Computed values

Task: estimate the r²SCAN result for Al4IrGe (I4_1/amd).
Answer: stiffness coefficient c11 159 GPa, stiffness coefficient c12 84.8 GPa, stiffness coefficient c13 79.2 GPa, stiffness coefficient c33 190 GPa, stiffness coefficient c44 67.1 GPa and stiffness coefficient c66 73.1 GPa

Q: What does r²SCAN give for Al2BaGe2O8 feldspar?
A: The stiffness coefficient c44 is 25.3 GPa, the stiffness coefficient c55 is 38.1 GPa, the stiffness coefficient c66 is 21.1 GPa, the stiffness coefficient c15 is 12.4 GPa, the stiffness coefficient c25 is -13.8 GPa and the stiffness coefficient c35 is 1.2 GPa.

Task: estimate the r²SCAN result for rubidium chlorochromate (P2_1/c).
Answer: stiffness coefficient c11 23.4 GPa, stiffness coefficient c12 10.4 GPa, stiffness coefficient c13 7.5 GPa, stiffness coefficient c22 37.4 GPa, stiffness coefficient c23 7.8 GPa and stiffness coefficient c33 31.2 GPa

Q: What does r²SCAN give for Au2Ca3 (P4/mbm)?
A: The stiffness coefficient c11 is 69.5 GPa, the stiffness coefficient c12 is 33.0 GPa, the stiffness coefficient c13 is 37.4 GPa, the stiffness coefficient c33 is 58.6 GPa, the stiffness coefficient c44 is 21.4 GPa and the stiffness coefficient c66 is 18.0 GPa.

Q: What does r²SCAN give for Zn3AgCa3 (C2/m)?
A: The stiffness coefficient c46 is 1.5 GPa.

Task: estimate the r²SCAN result for η-Fe5Si3.
Answer: stiffness coefficient c11 319 GPa, stiffness coefficient c12 169 GPa, stiffness coefficient c13 61.9 GPa, stiffness coefficient c33 397 GPa and stiffness coefficient c44 55.5 GPa

Q: What does r²SCAN give for In4Pd2Rh (I4/mmm)?
A: The stiffness coefficient c11 is 151 GPa, the stiffness coefficient c12 is 108 GPa, the stiffness coefficient c13 is 107 GPa, the stiffness coefficient c33 is 147 GPa, the stiffness coefficient c44 is 58.0 GPa and the stiffness coefficient c66 is 51.8 GPa.

Task: estimate the r²SCAN result for AlCuPd2 (P4/mmm).
Answer: stiffness coefficient c11 260 GPa, stiffness coefficient c12 120 GPa, stiffness coefficient c13 152 GPa, stiffness coefficient c33 215 GPa, stiffness coefficient c44 104 GPa and stiffness coefficient c66 89.0 GPa

Task: estimate the r²SCAN+rVV10 result for SiBr4 (P21/c).
Answer: stiffness coefficient c46 -0.5 GPa

Q: What does r²SCAN give for VHoB4 (Pbam)?
A: The stiffness coefficient c44 is 227 GPa, the stiffness coefficient c55 is 223 GPa and the stiffness coefficient c66 is 235 GPa.

Task: estimate the r²SCAN result for RhMnSi (Pnma).
Answer: stiffness coefficient c11 170 GPa, stiffness coefficient c12 106 GPa, stiffness coefficient c13 117 GPa, stiffness coefficient c22 252 GPa, stiffness coefficient c23 144 GPa and stiffness coefficient c33 316 GPa

Q: What does r²SCAN give for Al6Ca4O12S (I-43m)?
A: The stiffness coefficient c11 is 126 GPa, the stiffness coefficient c12 is 79.9 GPa and the stiffness coefficient c44 is 38.7 GPa.

Task: estimate the r²SCAN+rVV10 result for C10H11ClO2 (P-1).
Answer: stiffness coefficient c24 1.6 GPa, stiffness coefficient c25 -0.4 GPa, stiffness coefficient c26 1.1 GPa, stiffness coefficient c34 -1.7 GPa, stiffness coefficient c35 2.1 GPa and stiffness coefficient c36 3.6 GPa

Q: What does r²SCAN give for RhPd3Bi2O8 (P-1)?
A: The stiffness coefficient c11 is 160 GPa, the stiffness coefficient c12 is 86.6 GPa, the stiffness coefficient c13 is 63.4 GPa, the stiffness coefficient c22 is 254 GPa, the stiffness coefficient c23 is 91.1 GPa and the stiffness coefficient c33 is 193 GPa.

Task: estimate the r²SCAN result for PtMg2Ca8 (C2/m).
Answer: stiffness coefficient c11 33.4 GPa, stiffness coefficient c12 17.6 GPa, stiffness coefficient c13 19.4 GPa, stiffness coefficient c22 37.1 GPa, stiffness coefficient c23 13.5 GPa and stiffness coefficient c33 43.8 GPa

Task: estimate the r²SCAN result for Al2TiHf (P4/mmm).
Answer: stiffness coefficient c11 207 GPa, stiffness coefficient c12 70.2 GPa, stiffness coefficient c13 86.3 GPa, stiffness coefficient c33 166 GPa, stiffness coefficient c44 115 GPa and stiffness coefficient c66 52.7 GPa